formula & symmetry & theory & result & measured \\
\hline
Mg2PtGa2 & C2/m & r²SCAN & absorption cross section per unit volume of a small sphere in water from 400 to 700 nm 18 μm²/μm³; absorption cross section per unit volume of a small sphere in water from 700 to 1350 nm 3.6 μm²/μm³ & - \\
La2AgAuZn4 & Amm2 & r²SCAN & V$_{zz}$(Ag) 11.3 ×10²¹ V/m²; quadrupole asymmetry parameter for silver 0.38 & - \\
monoclinic YCsGeS$_{3}$ & No. 11 & r²SCAN+rVV10 shifted to the HSE06 gap & long-wavelength index of refraction 2.41; electronic dielectric constant 5.83; 589 nm refractive index 2.70; long-wavelength birefringence 0.386; Δn at 589 nm 0.753; energy at which direct absorption first reaches 1 per micrometre 1.89 eV & - \\
HfTaGa6 & P4/mmm & r²SCAN & ⟨V$_{Bader}$⟩(Hf) 14.6 Å3; ⟨V$_{Bader}$⟩(Ta) 16.5 Å3; ⟨V$_{Bader}$⟩(Ga) 16.3 Å3 & - \\
Mg2Ag7Sn2 & C2/m & r²SCAN & plasma frequency 5.53 eV; Fermi velocity v$_{F}$ (rms) 9.07 ×10⁵ m/s; bulk resistivity × electron mean free path 15.8 ×10⁻¹⁶ Ω m²; lowest free-carrier plasma energy 4.57 eV; maximum plasma energy ħω_p 6.13 eV; resistivity–mean free path product along the best axis 13.6 ×10⁻¹⁶ Ω m² & - \\
monoclinic WSnFeO$_{6}$ & No. 15 & r²SCAN+U & first-order pressure coefficient of the electronic gap -3.3 meV/GPa; calculated volume deformation potential of the band gap a$_{V}$ 0.63 eV; calculated volume deformation potential of the minimum direct band gap 0.22 eV; d ln μ/d ln V of the magnetic moment μ -0.29; B 193 GPa & - \\
orthorhombic GaPd$_{3}$Sc & No. 63 & r²SCAN & average net Bader charge per Sc atom 1.64 e; average net Bader charge per Pd atom -0.67 e; average net Bader charge per Ga atom 0.36 e & - \\
orthorhombic NiMgB$_{4}$ & No. 65 & r²SCAN & number of electrons in occupied 3d states per Ni atom 8.6; barycentre of the filled part of the Ni 3d band referenced to the Fermi energy -3.15 eV; number of electrons in occupied 2p states per B atom 2.8; barycentre of the filled part of the B 2p band referenced to the Fermi energy -4.85 eV & - \\
K2USb2S6 & C2/m & r²SCAN+rVV10 & largest local spin moment inside an integration sphere 1.89 μB & - \\
La2NSe & R3m & HSE06 & calculated energy gap 0.00 eV & - \\
orthorhombic SrTe$_{3}$S$_{6}$ & No. 36 & r²SCAN+rVV10 shifted to the HSE06 gap & calculated absorption onset relative to the band gap 0.36 eV; energy at which direct absorption first reaches 10 per micrometre 2.02 eV; direct-transition absorption coefficient α(589 nm) 14 per μm; ideal solar cell efficiency η (thickness L = 0.5 μm, direct absorption) 24.0 % & - \\
orthorhombic Bi$_{2}$GaLiCs$_{2}$ & No. 72 & r²SCAN+rVV10 & calculated energy gap 0.55 eV & - \\
Y3NiIn2Ga3 & P-62m & r²SCAN & V$_{zz}$(Y) -3.69 ×10²¹ V/m²; quadrupole asymmetry parameter for yttrium 0.07; V$_{zz}$(Ni) 2.58 ×10²¹ V/m²; quadrupole asymmetry parameter for nickel 0.00; magnitude of the Ni quadrupole coupling constant 10.1 MHz; highest-frequency Ni NQR line 5.05 MHz & - \\
Ni7AlP2 & I4/mmm & r²SCAN & plasma frequency 4.11 eV; Fermi velocity v$_{F}$ (rms) 3.91 ×10⁵ m/s; bulk resistivity × electron mean free path 13.8 ×10⁻¹⁶ Ω m²; lowest free-carrier plasma energy 3.87 eV; maximum plasma energy ħω_p 4.23 eV; resistivity–mean free path product along the best axis 12.3 ×10⁻¹⁶ Ω m² & - \\
CsCl-type KCl & - & r²SCAN + spin-orbit coupling & energy separation of the spin-split valence bands 0.00 meV; valence-band spin-splitting coefficient α 0.00 eV Å; spin splitting Δ$_{CB}$ 0.00 meV; conduction band spin splitting parameter α$_{c}$ 0.00 eV Å & - \\
HoNiGa4 & Cmcm & r²SCAN & number of electrons in occupied 5d states per Ho atom 2.3; barycentre of the filled part of the Ho 5d band referenced to the Fermi energy -3.01 eV; number of electrons in occupied 3d states per Ni atom 8.9; barycentre of the filled part of the Ni 3d band referenced to the Fermi energy -2.45 eV; number of electrons in occupied 4s states per Ga atom 1.1; barycentre of the filled part of the Ga 4s band referenced to the Fermi energy -6.70 eV & - \\
triclinic Pr$_{5}$C$_{2}$Cl$_{9}$ & No. 2 & r²SCAN & shear modulus of elasticity 18.3 GPa; elastic modulus 47.5 GPa; Poisson's ratio ν 0.30; calculated density 4.45 g/cm³; B 36.0 GPa; universal elastic anisotropy index 0.88 & - \\
rhombohedral Cr$_{2}$P$_{3}$O$_{12}$ & No. 148 & r²SCAN+U & net spin moment 0.18 Bohr magnetons per atom & - \\
triclinic Ga$_{4}$PtY & No. 2 & r²SCAN & minimum Pt–Ga interatomic distance 2.48 Å; shortest Ga–Ga distance 2.52 Å; minimum Y–Ga interatomic distance 2.93 Å & - \\
monoclinic RhFeLi$_{4}$O$_{6}$ & No. 5 & HSE06 & maximum absolute site-projected moment within Fe spheres 3.89 μB; maximum absolute site-projected moment within Rh spheres 0.91 μB & - \\
cubic GaF$_{3}$ & No. 204 & HSE06 & calculated energy gap 7.64 eV & GaF3 (R-3c): band gap = 9.8 eV \\
orthorhombic Ga$_{5}$Ru$_{6}$Zr & No. 65 & r²SCAN & E$_{f}$ -0.45 eV/atom & - \\
rhombohedral InMg$_{2}$Y$_{2}$ & No. 166 & r²SCAN & ⟨V$_{Bader}$⟩(Y) 21.8 Å3; ⟨V$_{Bader}$⟩(Mg) 23.5 Å3; ⟨V$_{Bader}$⟩(In) 43.5 Å3 & - \\
triclinic C$_{20}$H$_{23}$N$_{3}$O$_{6}$S$_{2}$ & No. 1 & r²SCAN+rVV10 & number of electrons in occupied 2p states per N atom 2.4; occupied N 2p band center relative to the valence band maximum -7.13 eV; number of electrons in occupied 3p states per S atom 2.6; occupied S 3p band center relative to the valence band maximum -5.04 eV & - \\
rhombohedral Fe$_{2}$BiYO$_{6}$ & No. 146 & r²SCAN+U & m$_{n}$* parallel to the (001) plane 5.1 mₑ; m$_{e}$*[001] 2.6 mₑ & - \\
hexagonal SnZnBa & No. 194 & r²SCAN & ⟨V$_{Bader}$⟩(Ba) 30.0 Å3; ⟨V$_{Bader}$⟩(Zn) 24.3 Å3; ⟨V$_{Bader}$⟩(Sn) 40.8 Å3 & - \\
orthorhombic Al$_{3}$CoSc & No. 62 & r²SCAN & B$_{0}$ 107 GPa & - \\
orthorhombic Zn$_{5}$Ni$_{6}$Ta & No. 65 & r²SCAN & ε″ (interband, 3 eV) 15; ε″ (interband, 5 eV) 8.7 & - \\
hexagonal Co$_{3}$TeO$_{8}$ & No. 186 & r²SCAN+U & abs(m$_{spin}$) on Co (SOC) 0.16 μB; net μ$_{spin}$ (SOC) 1.00 μB per formula unit & - \\
monoclinic Au$_{2}$CuF$_{12}$ & No. 15 & r²SCAN & first-order pressure coefficient of the electronic gap -27.7 meV/GPa; calculated volume deformation potential of the band gap a$_{V}$ 0.93 eV; calculated volume deformation potential of the minimum direct band gap 0.97 eV; d ln μ/d ln V of the magnetic moment μ -0.18; B 33.4 GPa & - \\
hexagonal AlRbSiO$_{4}$ & No. 173 & r²SCAN & number of electrons in occupied 2p states per O atom 5.2; occupied O 2p band center relative to the valence band maximum -2.35 eV & - \\
monoclinic Zr$_{2}$LiNa$_{3}$O$_{6}$ & No. 12 & r²SCAN & minimum Zr–O interatomic distance 2.11 Å; minimum Li–O interatomic distance 2.28 Å; minimum Na–O interatomic distance 2.32 Å & - \\